Computed values

According to GGA-PBE, hexagonal Sc3In (remark: doubtful) has a density of states within about 0.4 eV of the Fermi level of 1.402 states/eV per atom.
According to LDA (VWN), substitutional Cl on the Se site (Cl_Se) in FeSe (No. 129) (25% Cl-doped) (remark: doubtful: the cells may be in different spin or electronic states, so their differences needn't come from the stated change) has a density of states within about 0.4 eV of the Fermi level of 0.900 states/eV per atom, a spin polarisation near the Fermi level of 5.85 %, a net spin moment of the cell of 8.868 μB and a largest spin moment on one atom of 2.100 μB.
According to GGA-PBEsol, NbV3O8 (Pmm2) has a density of states within about 0.4 eV of the Fermi level of 0.346 states/eV per atom, a spin polarisation near the Fermi level of 66.77 % and a largest spin moment on one atom of 0.984 μB.
At the GGA-PBEsol level, NiPd (No. 166) shows a density of states within about 0.4 eV of the Fermi level of 1.468 states/eV per atom, a spin polarisation near the Fermi level of -60.30 % and a largest spin moment on one atom of 0.818 μB.